{"formula": "rock-salt cobalt(II) oxide", "case": "(110) biaxial strain, ε = -0.8%", "xc": "SOGGA", "remark": "not the ground state", "D(E) averaged from about 0.2 eV below to about 0.2 eV above EF [states/eV per atom]": 1.929, "average Fermi velocity [10⁵ m/s]": 1.364, "DOS spin polarization near EF [%]": -70.16, "largest local magnetic moment (spin contribution) [Bohr magnetons]": 2.403, "strain energy [meV atom⁻¹]": -0.756, "mean in-plane stress σ∥ (positive = tensile) [GPa]": 1.044, "lab value": "unstrained CoO (rock salt, Fm-3m): ordered moment 3.8 μB (for Co)"}
{"formula": "Au2SbSe", "sg": "R-3m", "xc": "DFT-r2SCAN", "D(E) averaged from about 0.2 eV below to about 0.2 eV above EF [states/eV per atom]": 0.391, "average Fermi velocity [10⁵ m/s]": 8.591}
{"formula": "tetragonal Mn2Cu2N", "sg": "P4/mmm, No. 123", "xc": "MGGAC", "D(E) averaged from about 0.2 eV below to about 0.2 eV above EF [states/eV per atom]": 0.504, "DOS spin polarization near EF [%]": -66.19, "largest local magnetic moment (spin contribution) [Bohr magnetons]": 3.981}
{"formula": "tetragonal YMn2GeSi", "sg": "I4mm, No. 107", "xc": "DFT-PBEsol", "D(E) averaged from about 0.2 eV below to about 0.2 eV above EF [states/eV per atom]": 0.570, "DOS spin polarization near EF [%]": -17.54, "largest local magnetic moment (spin contribution) [Bohr magnetons]": 1.889, "magnetocrystalline anisotropy energy (positive for an easy axis) [meV atom⁻¹]": 0.189, "K_MCA (> 0 for an easy axis) [MJ/m³]": 1.946, "M_orb for the most magnetic atomic species [Bohr magnetons]": 0.026}